Computed values

PBEsol run on Bi1 Co2 Sb1 Zr2 (P-4m2), m/n superlattice, m = 2, n = 2 finished: ΔHf = -0.66 eV per atom
r2SCAN+rVV10 run on Ga1 Hf3 Ir6 Zn2 (Immm) (remark: doubtful: it includes the strain energy of another functional's geometry) finished: ΔHf = -0.86 eV per atom
SCAN+rVV10 run on Cu1 Te2 Tl1 (I-42d) (remark: doubtful: it includes the strain energy of another functional's geometry) finished: ΔHf = -0.10 eV per atom [experimental value: Cu1 Te2 Tl1 (phase not stated): formation enthalpy = -72.6 kJ/mol, or -0.188 eV/atom (298 K, EMF)]
HSE06 run on As1 Cu1 Se1 (P-3m1) finished: ΔHf = -0.12 eV per atom
HSE06 run on Hg2 Pb2 Se1 Te3 (R-3m) (remark: doubtful: it includes the strain energy of another functional's geometry) finished: ΔHf = -0.24 eV per atom
PET-OMat-S (machine-learned potential) run on KN3 (potassium azide) (P4/mmm) finished: ΔHf = -0.23 eV per atom [experimental value: KN3 (I4/mcm): formation enthalpy = -0.33 kcal/mol]
optB86b-vdW run on AlGaNP (P1) (remark: doubtful: it includes the strain energy of another functional's geometry) finished: ΔHf = -0.53 eV per atom
r2SCAN run on Cu1 Ga3 Sr1 (I4mm) finished: ΔHf = -0.43 eV per atom
r2SCAN run on Cu1 Pt3 (I4/mmm) finished: ΔHf = -0.10 eV per atom
PBEsol run on N1 Nb1 Ti1 (P4/nmm) finished: ΔHf = -0.97 eV per atom
r2SCAN run on C1 Ge1 Nb1 Zr1 (P-6m2) finished: ΔHf = -0.77 eV per atom
r2SCAN run on Ca1 Cs1 F4 Tl1 (I4mm) finished: ΔHf = -3.16 eV per atom
r2SCAN run on LiPdAu6 (I4/mmm) finished: ΔHf = -0.20 eV per atom
PBEsol run on Ga4 In1 Mg1 S8 (F-43m) finished: ΔHf = -0.70 eV per atom
HSE06+D3(BJ) run on Au2SiTe3 (Cmc21) finished: ΔHf = 0.06 eV per atom
PBEsol run on ordered Hg0.25Cd0.75S (R3m) finished: ΔHf = -0.53 eV per atom
PET-OMat-S (machine-learned potential) run on Be1 Se4 Zn3 (R3m) finished: ΔHf = -0.70 eV per atom
PBEsol run on Ge2 S1 Sn2 Te3 (R3m) finished: ΔHf = -0.22 eV per atom
PBEsol run on Al1 Ga1 Se3 (Cc) finished: ΔHf = -0.68 eV per atom
r2SCAN run on P1 Se2 Y3 (P-3m1) finished: ΔHf = -2.05 eV per atom
PBEsol run on Ba2 O6 Sb1 (Fm-3m) finished: ΔHf = -1.60 eV per atom
r2SCAN+rVV10 run on Hf1 Pd2 (Fddd) (remark: doubtful: it includes the strain energy of another functional's geometry) finished: ΔHf = -0.85 eV per atom
PBEsol run on Zr3N (P6322) finished: ΔHf = -1.03 eV per atom
vdW-DF-C09 run on InGa2Al2As5 (I-4m2) (remark: doubtful: it includes the strain energy of another functional's geometry) finished: ΔHf = -0.34 eV per atom